Calculated properties

According to PBEsol, LiPtH2 [P4/mmm] has a crystal density of 9.76 g cm⁻³ and a N(EF) of 0.14 per eV per atom.
According to HSE06, KGeClF2 [#11] has a theoretical bandgap energy of 4.50 eV.
According to r2SCAN+rVV10, RbCuSe [#63] has an E_form of -0.79 eV per atom.
At the r2SCAN+rVV10 level, Y3HgInCl12 [#12] shows an E_form of -2.18 eV per atom.
At the an independent-particle absorption spectrum (r2SCAN+rVV10, shifted to HSE06's gap) level, ICl3 [#2] shows a refractive-index anisotropy at 589 nm of 1.012, a n(589 nm) of 2.37 and a theoretical energy of the absorption threshold above the fundamental gap of 0.60 eV.
According to r2SCAN+rVV10, CsYHgTe3 [Cmcm] (gap: own, wavelength: 2000, thickness: 500) has a theoretical energy of the absorption threshold above the fundamental gap of 0.19 eV, a theoretical Kane energy at the minimum direct band gap of 1.10 eV, a difference in optical absorption threshold between polarizations of 0.37 eV, an α(2000 nm) of 0.00 per μm, a theoretical maximum solar cell efficiency for a film 500 nm thick of 28.0 % and a n(2000 nm) of 2.82.
At the r²SCAN level, KNaTeS2 [#36] shows a crystal density of 3.14 g cm⁻³, a decomposition energy (negative if stable) of 61 meV per atom and a cohesive energy of the solid of 2.89 eV per atom.
At the r²SCAN level, ZnTi2SnO6 [P-3] shows a static dielectric constant ε0 of 20.3.